First-principles data

compound, symmetry, system, functional, remark, surface energy [J/m²]
tetragonal BaRhB, "P4/nmm, tetragonal", "(101) surface plane, d_slab = 10.8 Å", LDA, doubtful: it includes the strain energy of another functional's geometry, 0.99
clinopyroxene CaFeGe₂O₆, -, "(001) surface plane, d_slab = 10.4 Å", r2SCAN, -, 0.90